First-principles data

[DFT (r2SCAN)] PdPtCuSn [F-43m]: interband ε2 (0.5 eV) = 45, interband ε2 (0.75 eV) = 11, interband ε2 (1 eV) = 4.5, interband ε2 (1.25 eV) = 2.5, interband ε2 (1.5 eV) = 2.8, interband ε2 (2 eV) = 7.5
[DFT (r2SCAN)] Mg4RhPt3 [P4/mmm]: interband ε2 (0.5 eV) = 88, interband ε2 (0.75 eV) = 69, interband ε2 (1 eV) = 44, interband ε2 (1.25 eV) = 33, interband ε2 (1.5 eV) = 23, interband ε2 (2 eV) = 14
[DFT (r2SCAN)] Ca2Pt4Al3Ge [P-4m2]: interband ε2 (3 eV) = 7.0, interband ε2 (5 eV) = 6.0
[DFT (r2SCAN)] Mg2Rh3Ga [Cmmm]: interband ε2 (0.5 eV) = 36, interband ε2 (0.75 eV) = 27, interband ε2 (1 eV) = 19, interband ε2 (1.25 eV) = 13, interband ε2 (1.5 eV) = 12, interband ε2 (2 eV) = 14